Ni2AsSe2, two-dimensional structure, bilayer, 0° twist, Se atop As
functional: vdW-DF
calculated E_g: 0.00 eV